| Formula | System | Method | Remark | Result |
|---|---|---|---|---|
| initially bare Si(100), with buckled dimers (p(2×2)), then modified (added HBr: 6.8 per nm²) | recoil ejection of Br from the surface, kick along the outward normal to the Br atom, which has 1 Br-Si bond to the surface and is outermost, 1.18 nm² cell at 0 K, one trajectory after a recoil of 4.076 eV, the departing fragment being the kicked atoms with any ligands that hung on them, less any that have broken away | r2SCAN molecular dynamics | may be off, as the trajectory didn't conserve energy well | force opposing the fragment's departure at 583.79 fs 0.21 eV/Å; force opposing the fragment's departure at 823.59 fs -0.62 eV/Å |
| reconstructed bare monoclinic HfO$_{2}$(001) with O then replaced by 2 F at 11.4 per nm² | recoil ejection of HfF from the surface, outward-normal kick to the whole HfF group incl. shared ligands, 2 Hf-O, 4 Hf-F and 1 F-Hf bonds to the surface, Hf 1.22 Å below the highest atom, 1.06 nm² cell, 0 K, one trajectory, 20.23 eV recoil, departing fragment = kicked atoms plus ligands that stayed on them, minus any that broke away | r2SCAN molecular dynamics | may be off, as the trajectory didn't conserve energy well | force opposing the fragment's departure at 349.18 fs 0.94 eV/Å; force opposing the fragment's departure at 391.96 fs 1.77 eV/Å |